DFT results

## CuCp adsorbed on Al/Cu-terminated η2-CuAl(001) (axes b < c < a)
rev-vdW-DF2 results
shortest Cu(adsorbate)–Cu(surface) bond length: 2.53 Å
smallest bond length between Cu of the adsorbate and Al of the surface: 2.55 Å
largest Cu-C bond length inside the adsorbate: 2.28 Å
longest C–C bond in the adsorbed species: 1.43 Å